Calculated properties

Within RPBE on rescaled rev-vdW-DF2 geometries, inward hopping of O atoms at the Al$_{3}$Sc(111) surface with Al/Sc termination (1.1 O nm⁻², initial state: lowest-energy site ≤ 2.15 Å deep, final state: lowest-energy site 2.15–4.3 Å deep) (remark: not checked against measurements) is found to have a ZPE-uncorrected overall barrier of 0.42 eV.
Within rev-vdW-DF2, outward N diffusion at RuAl(100) (Al-terminated) (absorbed N (up to 2.15 Å deep) to adsorbed, each in its lowest-energy site, 1.4 atoms/nm²) (remark: not checked against measurements) is found to have a ZPE-uncorrected overall barrier of 0.97 eV, a change in the energy barrier on including zero-point energy of -0.04 eV and a pre-exponential factor at 300 °C of 1e+13 s⁻¹.
Within r2SCAN+rVV10, the etch step *RhCl + *Cl → RhCl2(g) (the Rh is an adatom, and takes Cl from the terrace) on Rh(111) whose terrace holds 1.0 Cl atoms per nm² (periodic surface cell, 0.99 nm² in area) (remark: not checked against measurements; a higher saddle may lie on the way; r2SCAN+rVV10's magnetism here may be an artefact; the open-shell product is less sure) is found to have an overall barrier including desorption (largest rise from any state to a later one) of 4.56 eV.
The reaction SiH4(g) + Cl* → H* + SiH3Cl(g) (exchange with a surface group; the two bonds swap partners) at a surface Si atom on biaxially strained Cl-covered Si(001)-(2×1), ε = −1.5% (slab model with a 2.29 nm² lateral cell) was studied in RPBE//r2SCAN+rVV10 (remark: not checked against measurements; includes a rearrangement after desorption), where its overall energy barrier including desorption (largest rise from any state to a later one) equals 2.19 eV.
The etch step *Ga + *AsH2 + HCl(g) → *Ga-Cl + AsH3(g) (HCl turning AsH2 into AsH3; once the site has reacted with 1 HCl) on GaAs(110), with one OH on each top Ga and one H on each top As (periodic surface cell, 1.35 nm² in area) was studied in RPBE//r2SCAN+rVV10 (remark: not checked against measurements; a barrierless path may exist; a better way to the gas may need less; a higher saddle may lie on the way; a lower path may exist; a surface atom is also pulled from its site; other bonds change too; the saddle covers only a later part of the step; the surface is metastable, as it has a lower form), where its overall barrier including desorption (largest rise from any state to a later one) equals 0.94 eV.
Within RPBE on rescaled rev-vdW-DF2 geometries, migration of the O atom deeper into Cu at its (100) surface (O areal density 1.7 nm⁻², initial state: most stable surface site, final state: most stable subsurface site no deeper than 2.15 Å) is found to have a ZPE-uncorrected overall barrier of 2.36 eV.
The etch step *MoF3 + *F → MoF4(g) (the Mo is an adatom, and takes F from the terrace) on Mo(110) whose terrace holds 8.0 F atoms per nm² (periodic surface cell, 1.12 nm² in area) was studied in RPBE//r2SCAN+rVV10 (remark: not checked against measurements; the open-shell product is less sure), where its overall barrier including desorption (largest rise from any state to a later one) equals 1.99 eV.
Within rev-vdW-DF2//r2SCAN+rVV10, the ligand transfer F* + SiHCl(CH3)2 → Cl* + SiHF(CH3)2, which hands Cl to a top Al atom (originally bonded to 5 F) on five-coordinate site of α-AlF$_{3}$(01$\bar{1}$2) (periodic surface cell, 1.92 nm² in area) (remark: r2SCAN+rVV10 missed its lab check on barriers; the ligand ends on another atom) is found to have an overall barrier including desorption (largest rise from any state to a later one) of 0.91 eV.